DFT results

crystal & symmetry & case & theory & remark & result \\
\hline
MnLaNP & P4/nmm, No. 129 & spins alternating (110) planes & rev-vdW-DF2+SOC & - & density of states within about 0.4 eV of the Fermi level 0.589 states/eV per atom; largest spin moment on one atom 0.502 μB; largest orbital moment on one atom, in size 0.016 μB \\
VMoNb$_2$S$_8$ & Pmm2, No. 25 & - & HSE06+D3(BJ) & - & density of states within about 0.4 eV of the Fermi level 0.137 states/eV per atom; largest spin moment on one atom 1.414 μB \\
Fe$_3$U$_2$Ge & P6$_3$/mmc, No. 194 & - & HSE06 & doubtful: a missing or small moment may come from starting with too little spin, or none & density of states within about 0.4 eV of the Fermi level 0.694 states/eV per atom \\
Al$_4$Ir$_6$Rh$_3$Ag$_3$ & Cm, No. 8 & at 4 GPa & r²SCAN & - & density of states within about 0.4 eV of the Fermi level 0.794 states/eV per atom \\
SnSi$_7$C$_3$Ge$_5$ & R3m, No. 160 & - & r²SCAN+rVV10 & - & density of states within about 0.4 eV of the Fermi level 0.093 states/eV per atom \\
Nb$_4$Se$_3$S$_5$ & P3m1, No. 156 & - & HSE06+D3(BJ) & - & density of states within about 0.4 eV of the Fermi level 0.449 states/eV per atom \\
Al$_4$OsLa & Pmma, No. 51 & +1.2% biaxial strain in the (010) plane & PBEsol & - & density of states within about 0.4 eV of the Fermi level 0.418 states/eV per atom; mean in-plane stress, positive in tension 1.826 GPa \\
Pt$_2$Re$_2$Se$_5$Te$_3$ & P3m1, No. 156 & - & r²SCAN+rVV10 & - & density of states within about 0.4 eV of the Fermi level 0.379 states/eV per atom; spin polarisation near the Fermi level -3.38 % \\